DFT results

At the DFT (PBEsol) level, SiC [Cm, No. 8] (uniaxial ε_[010] = +1.6%, ε⊥ = 0) shows a ⟨dNN⟩ of 1.728 Å, a shortest bond length from Si to its first coordination sphere of 1.843 Å and a longest center-to-vertex distance in the Si coordination polyhedron of 1.949 Å. At the DFT (PBEsol) level, FeNiP [P-62m, No. 189] shows a net magnetization of 0.39 μB/atom. According to r2SCAN meta-GGA, half-Heusler TiCoSb (at 4 gigapascals) has a volume per atom of 16.3 Å^3/atom. At the PBE+D3(BJ) level, YVSe4 [P3m1, No. 156] (remark: doubtful) shows a theoretical E_gap of 0.00 eV. At the DFT (PBE) level, a sheet of PdTaNbS6 (+3% biaxial strain in its plane) shows a mean density of states in a window of roughly ±0.2 eV centred on EF of 0.132 states/eV per atom. According to r2SCAN meta-GGA, CdIn2GeO6 [P-6m2] (at 5 GPa) has a change in cell volume of -3.574 %. Measurements on GeSe (Pnma) find a formation enthalpy of -50.3 kJ/mol (298.15 K, fluorine combustion calorimetry). According to SevenNet-0 (machine-learned potential), rock-salt GeSe has an E_f of -0.20 eV per atom. According to DFT (PBE), MgZn5O6 [Cm, No. 8] (-2.25% equibiaxial strain in (001), other strain components zero) has a ⟨dNN⟩ of 1.966 Å, a shortest bond length from O to its first coordination sphere of 1.948 Å and a longest center-to-vertex distance in the O coordination polyhedron of 1.989 Å. According to PET-OMat-S (machine-learned potential), Fe5B2Ge [I4/mcm, No. 140] has an E_f of -0.24 eV per atom. According to PET-OMat-S (machine-learned potential), Ta2Nb2MoC5 [Imm2, No. 44] has a polycrystalline shear modulus in the Voigt-Reuss-Hill approximation of 168.6 GPa and a Hill-averaged Young's modulus of 426.2 GPa. At the DFT (PBE) level, Cd3S2Se [P3m1] shows a volume per atom of 27.5 Å^3/atom. At the r2SCAN meta-GGA level, Tl2Cr2As2O7 [P1, No. 1] shows a largest atomic spin magnetic moment of 2.920 Bohr magnetons. At the DFT (PBE) level, Al3PNSb [Imm2, No. 44] (in the Ga3PNSb lattice) shows a ⟨dNN⟩ of 2.266 Å and an average first-shell bond length around the Al site of 2.292 Å. According to DFT (PBE), kappa-Al2O3 ([001], [010] shear strain component = +4.5%) has an electron effective mass of 0.37 m_0. At the MACE-MPA-0 (machine-learned potential) level, BiP4TaO10 [Pc, No. 7] (remark: without LO-TO splitting) shows a top zone-centre optical mode of 919 cm-1. At the DFT-LDA level, a two-dimensional structure of Hf2SnS6 shows an IP of 6.61 eV.